Calculated properties

Task: estimate the r2SCAN result for Ti3Ni4Ga2 intermetallic in P-3m1.
Answer: unscreened free-carrier plasma energy ħω_p 2.12 eV, minimum unscreened plasma energy over polarizations 2.00 eV, energy of the lowest plasmon mode 15.74 eV, total solar absorptance of an opaque surface 45 %, light transmittance τ_v of a 10 nm layer 21 % and spectral width of the indefinite-permittivity range 0.00 eV

Q: What does r2SCAN give for Fe5Sn intermetallic in Cmmm?
A: The unscreened free-carrier plasma energy ħω_p is 5.70 eV, the minimum unscreened plasma energy over polarizations is 5.61 eV, the energy of the lowest plasmon mode is 15.37 eV, the −Re(ε)/Im(ε) at a wavelength of 633 nm is 0.25, the total solar absorptance of an opaque surface is 38 % and the light transmittance τ_v of a 10 nm layer is 28 %.

Task: estimate the r2SCAN result for LaRu2GeP in I4mm.
Answer: unscreened free-carrier plasma energy ħω_p 3.94 eV, minimum unscreened plasma energy over polarizations 3.15 eV, energy of the lowest plasmon mode 15.85 eV, total solar absorptance of an opaque surface 52 %, light transmittance τ_v of a 10 nm layer 27 % and spectral width of the indefinite-permittivity range 0.00 eV

Q: What does r2SCAN give for ZrTi3Fe2 intermetallic in P4/mmm?
A: The unscreened free-carrier plasma energy ħω_p is 3.89 eV, the minimum unscreened plasma energy over polarizations is 2.68 eV, the energy of the lowest plasmon mode is 9.77 eV, the −Re(ε)/Im(ε) at a wavelength of 633 nm is 0.04, the total solar absorptance of an opaque surface is 40 % and the light transmittance τ_v of a 10 nm layer is 20 %.